Simulation summary

A vacancy on the O sublattice in Bi(HSeO3)(SeO3) [No. 9] (Wyckoff site 4a, x = 0.22, y = 0.33, z = 0.62) was studied in r2SCAN+rVV10 with HSE06 band edges (remark: further charges may be stable), where its no. of unpaired e⁻ (charge +2) equals 0.00, its no. of unpaired e⁻ (charge +1) equals 1 and its no. of unpaired e⁻ (charge 0) equals 0.00. A random substitutional alloy of Ba0.75Sr0.25Gd2O4 [No. 62] was studied in DFT (r2SCAN), where its alloy mixing energy E_mix equals 3.2 meV atom⁻¹, its solid-solution interaction parameter W equals 0.118 eV per shared site, its net spin magnetization equals 0.00 μB/atom, its D_calc equals 7.50 g/cm3 and its deviation from Vegard's law, (V − V_Vegard)/V_Vegard equals 0.1 %. The (001) facet of Mg2RhZn [No. 63] (terminated by half a layer of Zn over Mg2Rh) was studied in DFT (r2SCAN), where its Zn surface-atom displacement along the outward normal, referenced to the slab center equals 0.78 Å. Within r2SCAN+U, the (010) facet of double perovskite Sr2MnMoO6 [No. 14] (terminated by O over O, from the bulk band edges) is found to have an IP of 5.13 eV. The (001) facet of La2Zr2O5Se2 [No. 139] (terminated by Se over La) was studied in DFT (r2SCAN), where its direction-averaged surface stress (tensile positive) equals 1.4 N/m. Within r2SCAN+rVV10 with HSE06 band edges, H vacancy in C14H11LiO4 [P-1] (site 2i at 0.03 0.44 0.92, in equilibrium with the phases into which the crystal would decompose) is found to have a defect formation energy ΔH_D,q (q = +1, E_F = E_V) of 2.27 eV, a defect formation energy ΔH_D,q (q = 0, E_F = E_V) of 2.36 eV and a defect formation energy ΔH_D,q (q = -1, E_F = E_V) of 6.59 eV. Within DFT (r2SCAN), the (110) facet of ordered ZnSn0.5Ge0.5P2 [No. 82] (terminated by P over ZnGe, from the bulk band edges) is found to have a conduction band minimum below the vacuum level of 4.10 eV. Within DFT (r2SCAN), the (110) facet of Ca2RhPtZn [No. 44] (terminated by Zn over Ca) is found to have a WF of 3.44 eV.